Calculated properties

formula & symmetry & case & functional & remark & E_vac − E_VBM [eV] & experiment \\
\hline
ZrO2 & Pca21 & (100) surface, 13.3 Å film & RPBE & - & 6.90 & - \\
Pb2SSe & P3m1 & (11-20) surface, 8.4 Å film & DFT (PBEsol) & - & 4.48 & - \\
monoclinic WSSe & #8 & two-dimensional (2D) nanosheet, 2 monolayers & r2SCAN+D3(BJ) & doubtful & 5.17 & - \\
Bi2Br3I3 & - & sheet & revPBE+D3(BJ) & doubtful & 6.72 & - \\
zinc-blende MgO & - & (110) surface plane, slab thickness = 16.3 Å & DFT (PBE) & - & 5.52 & MgO (Fm-3m): ionisation energy 6.7 eV (MIES) \\
diamond-cubic Ge & Fd-3m & (001) surface, 4.3 Å film, hydrogen-capped & PBE0@PBE & - & 6.24 & - \\
SnSi2 & Imm2 & (010) surface, 18.4 Å film, hydrogen-capped & DFT (LDA) & - & 4.52 & - \\
trigonal Sc2InAl3N6 & #157 & (10-10) surface plane, slab thickness = 14.8 Å & DFT (PBEsol) & - & 4.28 & - \\
orthorhombic AgAuS & #63 & (100) surface plane, slab thickness = 4.5 Å & DFT (PBEsol) & - & 5.20 & - \\
rhombohedral GaAlN2 & #160 & (11-20) surface plane, slab thickness = 9.4 Å & DFT (PBE) & - & 5.70 & - \\
Tl2O & - & substitutional N on the O site (NO) in a sheet, N doping level: 11.1% & DFT (PBEsol) & - & 4.62 & - \\
monoclinic CsSc3Au2Te6 & #12 & (110) surface plane, slab thickness = 8.0 Å & DFT (LDA) & - & 5.06 & - \\
monoclinic In2GaSb2As & #8 & (010) surface plane, slab thickness = 4.5 Å & DFT (PBE) & - & 4.91 & - \\
rhombohedral BiSbTe3 & #160 & two-dimensional (2D) nanosheet, 1-layer-thick film & PBE+D3(BJ) & - & 5.05 & - \\
rhombohedral LaAuO2 & #166 & (11-20) surface plane, slab thickness = 3.9 Å & PBEsol+D3 & - & 4.50 & - \\
rhombohedral NaMoO2 & #166 & (11-20) surface plane, slab thickness = 5.7 Å & DFT (r2SCAN) & - & 1.94 & - \\
rhombohedral MgGeSi2O6 & #146 & two-dimensional (2D) nanosheet, 2 monolayers & HSE06@PBE & doubtful & 4.14 & - \\
monoclinic In2AlPAs2 & #8 & (010) surface plane, slab thickness = 6.3 Å & PBE0@PBE & - & 5.96 & - \\
ilmenite KSbO3 & - & (11-20) surface plane, slab thickness = 8.2 Å & PBE+D3(BJ) & - & 6.05 & - \\
Pb6SnGeI16 & - & two-dimensional (2D) nanosheet & r2SCAN+D3(BJ) & - & 6.08 & - \\
rock-salt CsBr & Fm-3m & (001) surface, 3.6 Å film & DFT (PBEsol) & - & 5.54 & CsBr (Pm-3m): ionisation energy 7.29 eV (photoelectric threshold) \\
β-Ge3N4 & - & (0001) surface plane, slab thickness = 6.2 Å & HSE06@PBE & - & 7.04 & - \\
trigonal In2NP & #156 & (11-20) surface plane, slab thickness = 3.9 Å & HSE03 & - & 5.80 & - \\
orthorhombic WMoSe4 & #59 & two-dimensional (2D) nanosheet, 1-layer-thick film & r2SCAN+rVV10 & - & 5.42 & - \\
monoclinic Bi3SbTe6 & #8 & two-dimensional (2D) nanosheet, 1-layer-thick film & HSE06@PBE & - & 5.46 & - \\
tetragonal HfO2 & - & (100) surface plane, slab thickness = 7.2 Å & RPBE & - & 5.69 & - \\
trigonal CdZnSe2 & #156 & (11-20) surface plane, slab thickness = 6.3 Å & DFT (LDA) & - & 5.92 & - \\
rock-salt PbTe & - & (001) surface plane, slab thickness = 19.3 Å & HSE06@PBE & - & 4.82 & PbTe (Fm-3m): ionisation energy 5 eV (sum of gap and electron affinity) \\
Cd2SSe & R3m & (11-20) surface, 6.3 Å film & PBE+D4 & - & 5.70 & - \\
orthorhombic LiMgN & - & (001) surface plane, slab thickness = 7.5 Å & DFT (PBE) & - & 2.79 & - \\
trigonal Ga3PAsSb & #156 & (11-20) surface plane, slab thickness = 8.1 Å & DFT (PBE) & - & 4.85 & - \\
Hf2TiSe6 & C2/m & sheet, 2 layers & DFT (r2SCAN) & - & 5.54 & - \\